Calculated properties

We ran r²SCAN on MgGaF5 in No. 20 and found that its pressure coefficient of the highest-frequency mode is 6.3 cm-1/GPa, its Gruneisen parameter of the highest phonon mode is 0.90, its lowest mode Grüneisen parameter γi, excluding modes below 50 cm-1 is -0.26 and its modulus of volume elasticity is 88 GPa.

We ran r²SCAN on eta-carbide Mo3Ni3C and found that its pressure coefficient of the highest-frequency mode is 4.3 cm-1/GPa, its Gruneisen parameter of the highest phonon mode is 2.02, its lowest mode Grüneisen parameter γi, excluding modes below 50 cm-1 is 0.9 and its modulus of volume elasticity is 282 GPa.

We ran r²SCAN on Co4MnSe8 in F-43m and found that its pressure coefficient of the highest-frequency mode is 4.3 cm-1/GPa, its Gruneisen parameter of the highest phonon mode is 1.07, its lowest mode Grüneisen parameter γi, excluding modes below 50 cm-1 is -0.1 and its modulus of volume elasticity is 67 GPa.

We ran r²SCAN on Zr3Cu4Si6 in No. 139 and found that its pressure coefficient of the highest-frequency mode is 5.0 cm-1/GPa, its Gruneisen parameter of the highest phonon mode is 1.39, its lowest mode Grüneisen parameter γi, excluding modes below 50 cm-1 is 1.31 and its modulus of volume elasticity is 141 GPa.

When SrP8N14 in No. 63 is calculated with r²SCAN, the pressure coefficient of the highest-frequency mode is 5.0 cm-1/GPa, the Gruneisen parameter of the highest phonon mode is 0.41, the lowest mode Grüneisen parameter γi, excluding modes below 50 cm-1 is -0.5 and the modulus of volume elasticity is 132 GPa.

When SrZn2O3 in No. 71 is calculated with r²SCAN, the pressure coefficient of the highest-frequency mode is 6.2 cm-1/GPa, the Gruneisen parameter of the highest phonon mode is 1.41, the lowest mode Grüneisen parameter γi, excluding modes below 50 cm-1 is 0.3 and the modulus of volume elasticity is 132 GPa.

When RbCr3O8 in C2/m is calculated with r²SCAN+U, the pressure coefficient of the highest-frequency mode is 3.1 cm-1/GPa, the Gruneisen parameter of the highest phonon mode is 0.07, the lowest mode Grüneisen parameter γi, excluding modes below 50 cm-1 is -0.02 and the modulus of volume elasticity is 25 GPa.

When TiV2O4 in No. 227 is calculated with r²SCAN+U, the pressure coefficient of the highest-frequency mode is 4.0 cm-1/GPa, the Gruneisen parameter of the highest phonon mode is 1.03, the lowest mode Grüneisen parameter γi, excluding modes below 50 cm-1 is -0.63 and the modulus of volume elasticity is 181 GPa.